DFT results

laurite (RuS2), at 6 GPa | DFT-PBEsol | ν_H: 0.244 | longitudinal sound velocity v_l (polycrystalline): 7.963 km/s | polycrystalline shear wave velocity: 4.635 km/s | Debye temperature Θ_D from the average sound velocity: 634.1 K
Hf2MoFe in Fm-3m | DFT-PBEsol | ν_H: 0.336 | longitudinal sound velocity v_l (polycrystalline): 4.515 km/s | polycrystalline shear wave velocity: 2.244 km/s | Debye temperature Θ_D from the average sound velocity: 295.7 K
cubic magnesium lanthanum nitride (MgLa3N) in #221 | DFT-PBEsol | ν_H: 0.253 | longitudinal sound velocity v_l (polycrystalline): 4.393 km/s | polycrystalline shear wave velocity: 2.527 km/s | Debye temperature Θ_D from the average sound velocity: 280.2 K
orthorhombic intermetallic MoCo2 in #71 | DFT-PBEsol | ν_H: 0.307 | longitudinal sound velocity v_l (polycrystalline): 6.528 km/s | polycrystalline shear wave velocity: 3.445 km/s | Debye temperature Θ_D from the average sound velocity: 504.8 K
orthorhombic intermetallic Y2PtAg in #38 | DFT-PBEsol | ν_H: 0.361 | longitudinal sound velocity v_l (polycrystalline): 3.811 km/s | polycrystalline shear wave velocity: 1.776 km/s | Debye temperature Θ_D from the average sound velocity: 211.0 K
γ-CuBr in F-43m, at 0.5 GPa | DFT-PBEsol | ν_H: 0.399 | longitudinal sound velocity v_l (polycrystalline): 3.667 km/s | polycrystalline shear wave velocity: 1.503 km/s | Debye temperature Θ_D from the average sound velocity: 181.7 K; vs lab value: CuBr (F-43m) at ambient pressure: longitudinal speed of sound 3.33 km/s (single crystal, low temperature, resonant Brillouin scattering), Debye temperature 207 K (300 K)
rock-salt CaSe in Fm-3m | DFT (LDA) | ν_H: 0.231 | longitudinal sound velocity v_l (polycrystalline): 5.149 km/s | polycrystalline shear wave velocity: 3.047 km/s | Debye temperature Θ_D from the average sound velocity: 346.4 K
cubic calcium titanium fluoride (CaTiF6) in #225 | DFT-PBEsol | ν_H: 0.323
cubic Ti4C3N in #221 | DFT-PBEsol | ν_H: 0.201 | longitudinal sound velocity v_l (polycrystalline): 10.38 km/s | polycrystalline shear wave velocity: 6.348 km/s | Debye temperature Θ_D from the average sound velocity: 977.6 K
cubic intermetallic VPtGa in #216 | vdW-DF3-opt1 | ν_H: 0.353 | longitudinal sound velocity v_l (polycrystalline): 4.826 km/s | polycrystalline shear wave velocity: 2.299 km/s | Debye temperature Θ_D from the average sound velocity: 302.3 K
cubic strontium lutetium sulfide (SrLu2S4) in #227 | DFT-PBEsol | ν_H: 0.427
Cs2NaLuI6 in Fm-3m | N12 | ν_H: 0.278 | longitudinal sound velocity v_l (polycrystalline): 2.144 km/s | polycrystalline shear wave velocity: 1.188 km/s | Debye temperature Θ_D from the average sound velocity: 110.7 K
cubic strontium aluminum fluoride (SrAlF6) in #225 | DFT (LDA) | ν_H: 0.368
cubic AgTeF6 in #225 | vdW-DF-cx | ν_H: 0.387
tetragonal intermetallic TiPtCuZn in #119 | DFT-PBEsol | ν_H: 0.406 | second-order elastic constant C11: 265.9 GPa | second-order elastic constant C12: 92.66 GPa | second-order elastic constant C13: 172.0 GPa | second-order elastic constant C33: 187.5 GPa | second-order elastic constant C44: 86.64 GPa
Ca2AlSi in Amm2 | DFT-PBEsol | ν_H: 0.209 | longitudinal sound velocity v_l (polycrystalline): 6.414 km/s | polycrystalline shear wave velocity: 3.889 km/s | Debye temperature Θ_D from the average sound velocity: 436.2 K
AlVO4 in F-43m | DFT-PBEsol | ν_H: 0.392 | longitudinal sound velocity v_l (polycrystalline): 8.341 km/s | polycrystalline shear wave velocity: 3.510 km/s | Debye temperature Θ_D from the average sound velocity: 428.0 K
cubic silver sulfide (AgS2) in #205 | DFT-PBEsol | ν_H: 0.370 | longitudinal sound velocity v_l (polycrystalline): 4.487 km/s | polycrystalline shear wave velocity: 2.039 km/s | Debye temperature Θ_D from the average sound velocity: 256.8 K
cubic intermetallic ZrRuRhGa in #216 | HSEsol | ν_H: 0.278 | longitudinal sound velocity v_l (polycrystalline): 6.146 km/s | polycrystalline shear wave velocity: 3.410 km/s | Debye temperature Θ_D from the average sound velocity: 459.7 K
cubic lithium technetium fluoride (LiTcF6) in #225 | DFT-PBEsol | ν_H: 0.287 | longitudinal sound velocity v_l (polycrystalline): 4.171 km/s | polycrystalline shear wave velocity: 2.279 km/s | Debye temperature Θ_D from the average sound velocity: 309.8 K
cubic barium indium oxide (Ba3InO) in #221 | DFT-HSE06 | ν_H: 0.320 | longitudinal sound velocity v_l (polycrystalline): 3.081 km/s | polycrystalline shear wave velocity: 1.584 km/s | Debye temperature Θ_D from the average sound velocity: 163.9 K
cubic Fe in #225 | DFT (LDA) (remark: doubtful) | ν_H: 0.258 | longitudinal sound velocity v_l (polycrystalline): 7.953 km/s | polycrystalline shear wave velocity: 4.542 km/s | Debye temperature Θ_D from the average sound velocity: 706.5 K; vs lab value: Fe (Im-3m): longitudinal speed of sound 5.85 km/s (polycrystal, 293 K); Fe (phase not stated): Debye temperature 467 K (calorimetric, approximate high-temperature limit); Fe (α, Im-3m): Poisson's ratio 0.28 (293 K), transverse speed of sound 3.24 km/s (298 K)
cubic Tl4SbBi3 in #215 | DFT-HSE06 | ν_H: 0.314 | longitudinal sound velocity v_l (polycrystalline): 2.477 km/s | polycrystalline shear wave velocity: 1.290 km/s | Debye temperature Θ_D from the average sound velocity: 125.8 K
cubic SrGeCl6 in #225 | DFT-PBEsol | ν_H: 0.352